Computed values

* Cu2ZrIn intermetallic (space group Fm-3m), (111) slab, half a plane of In termination above Cu: r²SCAN average surface stress (fxx + fyy)/2 (positive in tension) 1.8 N/m
* RhPSe (space group P213), Sb_Se, in the growth limit that most favours this defect: r2SCAN with HSE06 band edges formation energy E_f of the defect with charge 0 for a Fermi level at the top of the valence band 1.81 eV, formation energy E_f of the defect with charge -1 for a Fermi level at the top of the valence band 1.82 eV